Relaxed structures from a DFT study of a free-standing 0.8 nm diameter [110] nanowire of Al2Sc (Fd-3m); 15 atoms per repeat

They can include metastable forms, forms that only their symmetry keeps from distorting, and reference structures, such as a clean host or a free molecule. Many lattices were held, and may come from another functional.

A wire (10 Al and 5 Sc atoms), relaxed in PBEsol:
15
Lattice="5.3436 0 0 0 18.8 0 0 -9.4 16.2813" pbc="T F F"
Al 1.346 4.726 5.52
Al 3.997 4.726 5.52
Al 2.672 7.131 5.723
Al 0 2.538 6.049
Sc 2.672 2.62 7.133
Sc 0 6.857 7.084
Al 2.672 5.489 7.756
Sc 2.672 8.264 8.277
Sc 0 4.03 8.437
Al 1.341 1.736 9.768
Al 4.003 1.736 9.768
Al 1.299 6.352 9.919
Al 4.044 6.352 9.919
Al 2.672 3.993 9.981
Sc 0 3.952 11.257

A wire (10 Al and 5 Sc atoms), relaxed in r2SCAN:
15
Lattice="5.3436 0 0 0 18.8 0 0 -9.4 16.2813" pbc="T F F"
Al 1.35 4.735 5.518
Al 3.993 4.735 5.518
Al 2.672 7.133 5.727
Al 0 2.548 5.961
Sc 2.672 2.589 7.12
Sc 0 6.868 7.084
Al 2.672 5.49 7.757
Sc 2.672 8.301 8.29
Sc 0 3.981 8.411
Al 1.346 1.727 9.815
Al 3.998 1.727 9.815
Al 1.298 6.349 9.92
Al 4.045 6.349 9.92
Al 2.672 3.99 9.967
Sc 0 3.978 11.286

A wire (10 Al and 5 Sc atoms, net moment 3 μB), relaxed in r2SCAN:
15
Lattice="5.3436 0 0 0 18.8 0 0 -9.4 16.2813" pbc="T F F"
Al 1.329 4.731 5.575
Al 4.015 4.731 5.575
Al 2.672 7.121 5.724
Al 0 2.485 5.918
Sc 2.672 2.527 7.102
Sc 0 6.944 7.127
Al 2.672 5.501 7.761
Sc 0 4.023 8.348
Sc 2.672 8.31 8.272
Al 1.348 1.74 9.825
Al 3.996 1.74 9.825
Al 2.672 4.001 9.94
Al 1.298 6.348 9.933
Al 4.046 6.348 9.933
Sc 0 3.95 11.252
